{"compound": "spinel tricobalt tetrasulfide (1 0 0) surface", "system": "terminated by half a plane of Co over 2 S", "method": "DFT (r2SCAN)", "mean surface energy [J/m²]": 0.93, "mean tensile surface stress averaged over directions [N/m]": -0.4}
{"compound": "ErAu", "space_group": "Pm-3m", "system": "(100) surface, ending in Er over Au and, on the other side, ending in Au over Er", "method": "DFT (r2SCAN)", "mean surface energy [J/m²]": 1.47, "mean tensile surface stress averaged over directions [N/m]": 0.5}
{"compound": "AuCuSc₂ (1 1 1) surface", "space_group": "Fm-3m, #225", "system": "terminated by Cu over Sc and, on the other side, terminated by Sc over Au", "method": "DFT (r2SCAN)", "mean surface energy [J/m²]": 1.41, "mean tensile surface stress averaged over directions [N/m]": 1.2}
{"compound": "Zn₃Sc₃O (1 0 0) surface", "space_group": "Fd-3m, #227", "system": "terminated by half a plane of Sc over Sc", "method": "DFT (r2SCAN)", "mean surface energy [J/m²]": 1.75, "mean tensile surface stress averaged over directions [N/m]": 1.0}
{"compound": "Pd₂Ca₂Si (1 1 1) surface", "space_group": "Fdd2, #43", "system": "terminated by CaPd over Ca and, on the other side, terminated by Ca over Si", "method": "DFT (r2SCAN)", "mean surface energy [J/m²]": 0.97, "mean tensile surface stress averaged over directions [N/m]": 1.3}
{"compound": "Ta5Se8", "space_group": "C2/m", "system": "(20-1) surface, ending in Ta over Se and, on the other side, ending in Se over 2 Se", "method": "DFT (r2SCAN)", "mean surface energy [J/m²]": 0.76, "mean tensile surface stress averaged over directions [N/m]": -0.6}
{"compound": "BaRhGe3", "space_group": "I4mm", "system": "(001) surface, ending in Ba over Ge and, on the other side, ending in Rh over 2 Ge", "method": "DFT (r2SCAN)", "mean surface energy [J/m²]": 1.04, "mean tensile surface stress averaged over directions [N/m]": 0.9}
{"compound": "In₃Ca₈ (0 0 1) surface", "space_group": "P-1, #2", "system": "terminated by half a plane of Ca over Ca and, on the other side, terminated by half a plane of Ca over 3 Ca", "method": "DFT (r2SCAN)", "mean surface energy [J/m²]": 0.62, "mean tensile surface stress averaged over directions [N/m]": 0.7}
{"compound": "MoNb₁₅O₄₁ (0 0 1) surface", "space_group": "C2, #5", "system": "terminated by O over NbO, O, Nb, O, O, O, Nb, O, O, NbO, O, O, Nb, O, O, NbO, O, O, Nb, O, O, NbO, O, O, Nb, O, O, O, Nb, O, O, NbO, O, O, Nb and 2 O and, on the other side, terminated by O over O, Nb and O", "method": "DFT (r2SCAN)", "mean surface energy [J/m²]": 0.85, "mean tensile surface stress averaged over directions [N/m]": 0.6}
{"compound": "InBiO₂ (0001) surface", "space_group": "P6₃/mmc, #194", "system": "terminated by O over In and, on the other side, terminated by Bi over O", "method": "DFT (r2SCAN)", "mean surface energy [J/m²]": 0.97, "mean tensile surface stress averaged over directions [N/m]": 0.0}
{"compound": "AlGaZn₂La (0 1 1) surface", "space_group": "Imm2, #44", "system": "terminated by half a plane of La over Zn and, on the other side, terminated by half a plane of La over Al", "method": "DFT (r2SCAN)", "mean surface energy [J/m²]": 1.36, "mean tensile surface stress averaged over directions [N/m]": 0.9}
{"compound": "Mn3Co4Ge", "space_group": "I4/mmm", "system": "(101) surface, ending in Ge over Co and, on the other side, ending in Co over Mn, Co, Mn, Co and Mn", "method": "DFT (r2SCAN)", "mean surface energy [J/m²]": 2.48, "mean tensile surface stress averaged over directions [N/m]": -0.4}
{"compound": "ZrRuRhAl", "space_group": "F-43m", "system": "(111) surface, ending in Rh over Al and, on the other side, ending in Zr over Ru", "method": "DFT (r2SCAN)", "mean surface energy [J/m²]": 2.71, "mean tensile surface stress averaged over directions [N/m]": 3.4}
{"compound": "InPt₄Tb (1 1 1) surface", "space_group": "F-43m, #216", "system": "terminated by half a plane of In over Pt and, on the other side, terminated by half a plane of In over 3 Pt", "method": "DFT (r2SCAN)", "mean surface energy [J/m²]": 1.40, "mean tensile surface stress averaged over directions [N/m]": 1.8}
{"compound": "Al₉NiCa (0001) surface", "space_group": "P6₃/mmc, #194", "system": "terminated by 3 Al over 3 Al and, on the other side, terminated by CaNiAl₃ over 3 Al", "method": "DFT (r2SCAN)", "mean surface energy [J/m²]": 1.15, "mean tensile surface stress averaged over directions [N/m]": 2.7}
{"compound": "ordered Hf₀.₂₅Ti₀.₇₅C (2 1 0) surface", "space_group": "Pm-3m, #221", "system": "terminated by Ti₂C₂ over HfTiC₂ and, on the other side, terminated by HfTiC₂ over Ti₂C₂", "method": "DFT (r2SCAN)", "mean surface energy [J/m²]": 2.71, "mean tensile surface stress averaged over directions [N/m]": 0.9}
{"compound": "Rh₃Mg₂Sb₂ (10-11) surface", "space_group": "R3m, #160", "system": "terminated by half a plane of Mg over Sb and, on the other side, terminated by half a plane of Mg over Rh, Sb, Rh, Mg and Rh", "method": "DFT (r2SCAN)", "mean surface energy [J/m²]": 1.34, "mean tensile surface stress averaged over directions [N/m]": 1.4}
{"compound": "Mn₂ZnSe₄ (1 0 0) surface", "space_group": "Fd-3m, #227", "system": "terminated by 2 Se over 2 Mn and, on the other side, terminated by Zn over 2 Se", "method": "DFT (r2SCAN)", "mean surface energy [J/m²]": 0.47, "mean tensile surface stress averaged over directions [N/m]": 1.3}
{"compound": "SrPdAgGe2", "space_group": "I-4m2", "system": "(101) surface, ending in half a plane of Sr over Pd and, on the other side, ending in half a plane of Sr over Ag", "method": "DFT (r2SCAN)", "mean surface energy [J/m²]": 0.94, "mean tensile surface stress averaged over directions [N/m]": 0.8}
{"compound": "luzonite-type In₀.₇₅Ga₀.₂₅As (2 1 0) surface", "space_group": "P-43m, #215", "system": "terminated by As over 2 In and, on the other side, terminated by As over InGa", "method": "r2SCAN+rVV10", "mean surface energy [J/m²]": 0.91, "mean tensile surface stress averaged over directions [N/m]": 1.7}
{"compound": "Ni₅CaGe₃ (0 0 1) surface", "space_group": "P4/mbm, #127", "system": "terminated by Ca over Ge and, on the other side, terminated by Ge over 2 Ni", "method": "DFT (r2SCAN)", "mean surface energy [J/m²]": 1.20, "mean tensile surface stress averaged over directions [N/m]": 0.1}
{"compound": "ordered AgIn₀.₅Ga₀.₅Te₂ (1 1 0) surface", "space_group": "I-4, #82", "system": "terminated by Te over AgIn and, on the other side, terminated by AgGaTe₂ over Te", "method": "r2SCAN+rVV10", "mean surface energy [J/m²]": 0.39, "mean tensile surface stress averaged over directions [N/m]": 0.6}
{"compound": "AgHf₂ (1 0 1) surface", "space_group": "I4/mmm, #139", "system": "terminated by Ag over Hf and, on the other side, terminated by Hf over Hf", "method": "DFT (r2SCAN)", "mean surface energy [J/m²]": 2.09, "mean tensile surface stress averaged over directions [N/m]": 2.0}
{"compound": "Y₃Si₄ (0 0 1) surface", "space_group": "Cmcm, #63", "system": "terminated by Si over Y and, on the other side, terminated by Y over Si", "method": "DFT (r2SCAN)", "mean surface energy [J/m²]": 1.06, "mean tensile surface stress averaged over directions [N/m]": 1.1}